Calculated properties

We ran scalar-relativistic CCSD(T) on an isolated Cr⁰–Zr⁰ atom pair (spin treatment: unrestricted, state: lowest found) (remark: unlike r2SCAN's) and found that its net number of unpaired spins (1.5 Å apart) is 0.00.
When V3Zn2N (space group P4132) (r2SCAN structure) is calculated with LAK + Boltzmann transport with a constant mean free path (remark: not checked against measurements), the transverse orbital magnetoresistance Δρ/ρ (averaged over three axes, with field times mean free path at 100 T nm) is 4.5 %, the transverse orbital magnetoresistance Δρ/ρ (averaged over three axes, with field times mean free path at 1000 T nm) is 120 %, the longitudinal orbital magnetoresistance Δρ/ρ (averaged over three axes, with field times mean free path at 100 T nm) is 2.7 % and the longitudinal orbital magnetoresistance Δρ/ρ (averaged over three axes, with field times mean free path at 1000 T nm) is 43 %.
We ran a collision-limit estimate on ωB97M-V//PBE0-D3(BJ) on the gas-phase reaction [Ge(NH2)2]2 → 2 Ge(NH2)2 (remark: not checked against measurements) and found that its log10 of an upper bound on the high-pressure rate constant in s⁻¹ (200 °C) is 11.1 and its log10 of an upper bound on the high-pressure rate constant in s⁻¹ (300 °C) is 12.5.
When H in-diffusion at Si-terminated C54 TiSi2(111) (axes a < b < c, 1.5 H atoms/nm², from its most stable site up to 2.15 Å deep to that 2.15 to 4.3 Å deep, no tunneling) is calculated with rev-vdW-DF2 + harmonic transition-state theory (remark: not checked against measurements; the clean surface is partly reconstructed), the log10 of the rate constant in s⁻¹ (200 °C) is 8.1, the log10 of the rate constant in s⁻¹ (300 °C) is 9.0 and the log10 of the rate constant in s⁻¹ (400 °C) is 9.7.